When Pt2Ti9C8 (R-3m) is calculated with r²SCAN, the cell volume per atom is 11.1 Å³ per atom.
When TaCoO4 (I4_1md) is calculated with HSE, the calculated smallest direct gap is 3.57 eV.
When K2Ag(HF2)I2 (C2221) is calculated with r2SCAN+rVV10, the crystallographic density Dx is 4.15 g/cm^3, the formation energy with respect to competing phases is 29 meV per atom and the atomization energy per atom is 3.20 eV/atom.
We ran r²SCAN on a (010)-oriented Sc2TeS2 surface (Immm) and found that its surface formation energy is 0.41 J m⁻².